monoclinic HfO2 in P21/c, La on Hf's site next to interstitial H, net spin 1 μB at charge +1 and 0 μB at charge 0, in a metastable form at charge 0 by DD-r²SCAN => charge-state transition level (+/0) referenced to the VBM 1.01 eV, charge-state transition level (+/0) under the CBM 5.57 eV
alpha-quartz SiO₂, substitutional Ir impurity at the Si site (IrSi), net spin 2 μB at charge -3 and 1 μB at charge -4 by DD-r²SCAN (remark: the spin is unsure; an unsure charge correction) => charge-state transition level (3−/4−) referenced to the VBM 9.28 eV, charge-state transition level (3−/4−) under the CBM 1.30 eV